{"compound": "monoclinic Sc2Cu2P3", "space_group": "C2/m", "method": "r²SCAN", "elastic constant C44 [GPa]": 72.0, "elastic constant C55 [GPa]": 73.9, "elastic constant C66 [GPa]": 45.1, "elastic constant C15 [GPa]": -8.8, "elastic constant C25 [GPa]": 3.7, "elastic constant C35 [GPa]": -24.0}
{"compound": "Ca2Mg3Zn", "space_group": "P63/mmc", "method": "r²SCAN", "elastic constant C11 [GPa]": 65.6, "elastic constant C12 [GPa]": 20.6, "elastic constant C13 [GPa]": 17.6, "elastic constant C33 [GPa]": 70.4, "elastic constant C44 [GPa]": 21.1}
{"compound": "tetragonal In2S3", "space_group": "I4_1md", "method": "r2SCAN+rVV10", "elastic constant C11 [GPa]": 50.2, "elastic constant C12 [GPa]": 8.5, "elastic constant C13 [GPa]": 9.7, "elastic constant C33 [GPa]": 38.2, "elastic constant C44 [GPa]": 13.3, "elastic constant C66 [GPa]": 4.2}
{"compound": "CoFeSbO6", "space_group": "P-31c", "method": "r2SCAN+U", "elastic constant C11 [GPa]": 369, "elastic constant C12 [GPa]": 163, "elastic constant C13 [GPa]": 127, "elastic constant C33 [GPa]": 246, "elastic constant C44 [GPa]": 105, "elastic constant C15 [GPa]": -7.4}
{"compound": "monoclinic Ba8MgAu2", "space_group": "C2/m", "method": "r²SCAN", "remark": "elastically unstable", "elastic constant C46 [GPa]": -0.9}
{"compound": "cubic Ti3Rh4Al8", "space_group": "Fm-3m", "method": "r²SCAN", "elastic constant C11 [GPa]": 267, "elastic constant C12 [GPa]": 106, "elastic constant C44 [GPa]": 113}
{"compound": "hexagonal ordered Ba0.5Sr0.5Cu", "space_group": "P-6m2", "method": "r2SCAN+rVV10", "elastic constant C11 [GPa]": 48.7, "elastic constant C12 [GPa]": 18.8, "elastic constant C13 [GPa]": 10.5, "elastic constant C33 [GPa]": 30.6, "elastic constant C44 [GPa]": 4.8}
{"compound": "monoclinic Ba3MgSn3", "space_group": "C2/m", "method": "r²SCAN", "elastic constant C46 [GPa]": 0.4}